Simulation summary

Formula; Symmetry; Functional; Remark; ω_max(Γ) [cm-1]
lanthanum bismuth sulfide (La2BiS); R-3m, No. 166; PET-OMat-S (machine-learned potential); without LO-TO splitting; 210
Co-Ni-Al compound CoNi2Al4; R-3m, No. 166; DFT (PBEsol); without LO-TO splitting; 372
ordered Rb0.2Na0.8I; C2/m, No. 12; DFT (PBEsol); without LO-TO splitting; 153
Sc-Pt-Ag compound Sc4Pt2Ag; R-3m, No. 166; SevenNet-0 (machine-learned potential); without LO-TO splitting; 211
Sc-Ir-Ga compound ScIrGa; P-62m, No. 189; PET-OMat-S (machine-learned potential); without LO-TO splitting; 239
CaBi2O4; Fdd2; DFT (PBEsol); without LO-TO splitting; 524
Hf-Pd-Au compound HfPd2Au6; C2/m, No. 12; DFT (PBEsol); without LO-TO splitting; 164
Ru-Co-Cu-Al compound Ru2CoCuAl2; P4/mmm, No. 123; SevenNet-0 (machine-learned potential); without LO-TO splitting; 358
W-Mo compound WMo10; C2/m, No. 12; DFT (PBEsol); without LO-TO splitting; 264
tantalum tin selenide (TaSnSe2); P-6m2, No. 187; MACE-MPA-0 (machine-learned potential); without LO-TO splitting; 252
cobalt titanium germanide (CoTi2Ge2); P4/mbm, No. 127; PET-OMat-S (machine-learned potential); without LO-TO splitting; 317
Ti-Ta-W compound TiTa2W4; C2/m, No. 12; EAM (force field); without LO-TO splitting; 276
Ca-Pt-Pd compound Ca4Pt2Pd; R-3m, No. 166; SevenNet-0 (machine-learned potential); without LO-TO splitting; 205
Ti5AlSb2; I4/mcm; PET-OMAD-S (machine-learned potential); without LO-TO splitting; 446
Ti-Ru-Al compound Ti5Ru6Al; Immm, No. 71; DFT (PBEsol); without LO-TO splitting; 345
ruthenium thallium fluoride (RuTlF6); R-3m, No. 166; SevenNet-0 (machine-learned potential); without LO-TO splitting; 578
cerium palladium antimonide (CePdSb); P63/mmc, No. 194; PET-OMat-S (machine-learned potential); without LO-TO splitting; 187
Si2Te3; P-31m, No. 162; rVV10; without LO-TO splitting; 458
mercury zinc telluride (HgZn2Te3); Cc, No. 9; Stillinger-Weber (force field); without LO-TO splitting; 271
Co-Pt-Ni compound CoPt3Ni3; R3m, No. 160; DFT (PBEsol); without LO-TO splitting; 285
Ti6CoCu5; Cmm2; DFT (PBEsol); without LO-TO splitting; 309
Sc-Zr-In-Ga compound ScZrInGa; P4mm, No. 99; PET-MAD-S 1.6 (machine-learned potential); without LO-TO splitting; 223
HgTeCl; P-1, No. 2; PET-OMAD-S+D3(BJ) (machine-learned potential); without LO-TO splitting; 234
PdAuSn6Sb2; C2; PET-MAD-S 1.6 (machine-learned potential); without LO-TO splitting; 148